First-principles data

We ran DFT (PBE) on Cd3AsBi [Cmme, no. 67] and found that its lattice constant a is 8.262 angstrom, its cell length b is 10.35 angstrom, its unit-cell edge length c is 6.982 angstrom, its crystal density is 6.912 g/cm³ and its average nearest-neighbor distance is 2.830 angstrom.
When W4Se5Te3 [P3m1, no. 156] (+0.75% biaxial strain parallel to (0001)) is calculated with PBE+D3(BJ), the lattice constant a is 3.385 angstrom, the unit-cell edge length c is 26.22 angstrom, the crystal density is 9.655 g/cm³, the average nearest-neighbor distance is 2.592 angstrom, the shortest bond length from Se to its first coordination sphere is 2.548 angstrom and the maximum first-shell Se–neighbour separation r_max is 2.558 angstrom.
We ran DFT (PBE) on Pt2Si3 [P-3m1, no. 164] and found that its lattice constant a is 4.014 angstrom, its unit-cell edge length c is 5.835 angstrom, its crystal density is 9.677 g/cm³ and its average nearest-neighbor distance is 2.491 angstrom.
When Ti3Co3Ge2Si [P-6] (+1% biaxial strain in the (0001) plane) is calculated with DFT (PBEsol), the lattice constant a is 6.095 angstrom, the unit-cell edge length c is 3.686 angstrom, the crystal density is 6.914 g/cm³, the average nearest-neighbor distance is 2.406 angstrom, the shortest bond length from Si to its first coordination sphere is 2.307 angstrom and the maximum first-shell Si–neighbour separation r_max is 2.558 angstrom.
We ran DFT (PBE) on SnGeO4 [I-4m2, no. 119] and found that its lattice constant a is 3.921 angstrom, its unit-cell edge length c is 9.817 angstrom, its crystal density is 5.619 g/cm³, its average nearest-neighbor distance is 1.946 angstrom, its shortest bond length from Ge to its first coordination sphere is 1.883 angstrom and its maximum first-shell Ge–neighbour separation r_max is 1.992 angstrom.
When Ba4Co2In2O9 [Fmmm, no. 69] is calculated with PBE+U, the lattice constant a is 8.441 angstrom, the cell length b is 8.610 angstrom and the unit-cell edge length c is 16.00 angstrom.
When HoCr6Al6 [Immm, no. 71] is calculated with DFT (PBE), the lattice constant a is 5.043 angstrom, the cell length b is 8.669 angstrom and the unit-cell edge length c is 8.793 angstrom.
When Sr2CdOsO6 [Fm-3m] is calculated with DFT (PBEsol), the lattice constant a is 8.194 angstrom, the crystal density is 6.929 g/cm³ and the average nearest-neighbor distance is 2.136 angstrom.